Calculated properties

ScNiGeH (space group P4/nmm) by r2SCAN → magnetic moment 0.1 μB per atom
BaGeN₂ (space group Cmce) by PBE → E_form -0.5 eV atom⁻¹
NiAg7OF (space group P-3m1) by r2SCAN → magnetic moment 0.0 μB per atom
LiAl(SO₄)₂ (lithium aluminum sulfate) (space group P-4), gap: HSE06, wavelength: 589, thickness: 500 by an independent-particle absorption spectrum (r2SCAN, shifted to HSE06's gap) → calculated offset of the absorption edge above E_g 1.25 eV, polarization anisotropy of the absorption onset 0.02 eV, linear absorption coefficient at a wavelength of 589 nm 0.00 per μm, maximum theoretical power conversion efficiency (PCE) of a solar absorber layer 500 nm thick 0.0 %, index of refraction n for 589 nm light 1.48, birefringence at 589 nm 0.010
BeCO₃ (beryllium carbonate) (space group P3₁21), gap: HSE06 by the Bethe-Salpeter equation (on r2SCAN's bands) → S_1 exciton binding energy (BSE) 3.297 eV, energy offset ΔE of the lowest optically bright exciton from the lowest singlet state 1389 meV, first bright exciton's total oscillator strength 0.26 per nm³, lowest bright exciton oscillator strength for optimally polarised light 0.8 per nm³, exciton singlet–triplet splitting 328.5 meV
Co₈Ta (space group I4/mmm) by r2SCAN → maximum magnetic moment on an individual atom 1.71 μ_B, magnetic polarization J 1.35 T, spin polarization ratio at the Fermi energy (absolute value) 71 %, FM stabilisation energy against the most favourable competing order 117 meV per magnetic atom
Li2Mg(CO3)2 (space group P-1) by HSE06 → calculated smallest direct gap 7.67 eV, ρ_calc 2.53 g/cm^3, energy relative to the most stable decomposition products 15 meV/atom
Rh₂MgH₆ (space group I4/mmm) by r2SCAN → ρ_calc 4.90 g/cm^3, E_coh 3.05 eV atom⁻¹, N(E_F) 0.23 per eV per atom